crystal & symmetry & theory & excess of the least direct gap over the band gap by HSE06 with spin-orbit coupling [eV] & narrowing of HSE06's band gap by spin-orbit coupling [eV] \\
\hline
PbGe2S3 & P21/c & HSE06 with spin-orbit coupling & 0.20 & 0.23 \\
monoclinic KP7 & P2_1/m, No. 11 & HSE06 with spin-orbit coupling & 0.27 & 0.00 \\